{"formula": "copper magnesium oxide (CuMg3O4)", "sg": "R-3m", "case": "on the lattice of CdMg3O4", "xc": "HSE06", "calculated electronic band gap [eV]": 0.00}